Calculated properties

[r²SCAN] VCuGaAl [No. 47]: colour CIELAB (L*) = 74, colour CIELAB (a*) = -2, colour CIELAB (b*) = 3, colour CIELAB (C*) = 3
[r²SCAN] YRe4Si2 [No. 136]: mean interband ε2 from 800 to 2500 nm = 18
[r²SCAN] Ti4W2In3C3 [No. 15]: resistivity times mean free path along worst axis = 48.4 ×10⁻¹⁶ Ω m²
[r2SCAN+rVV10] SmAuSb2 [No. 129]: elastic constant (C11) = 131 GPa, elastic constant (C12) = 59.7 GPa, elastic constant (C13) = 63.2 GPa, elastic constant (C33) = 97.4 GPa, elastic constant (C44) = 33.0 GPa, elastic constant (C66) = 46.4 GPa